DFT results

formula, system, functional, remark, Arrhenius activation energy of molecular desorption (250 °C) [eV], log10 of the prefactor of molecular desorption in s⁻¹ (250 °C), log10 of the rate constant of molecular desorption in s⁻¹ (150 °C), log10 of the rate constant of molecular desorption in s⁻¹ (250 °C), log10 of the rate constant of molecular desorption in s⁻¹ (350 °C), log10 of the rate constant of molecular desorption in s⁻¹ (450 °C)
non-crystalline SiO2 with 4.1 surface OH groups per square nanometer, "dimethylbis(methylcyclopentadienyl)hafnium adsorbed, supercell area of 1.45 nm²", transition-state theory on r2SCAN+rVV10, not checked against measurements; one patch of a glass that a learned potential made; the slab has a lower form, 0.93, 17.3, 6.3, 8.4, 9.8, 10.8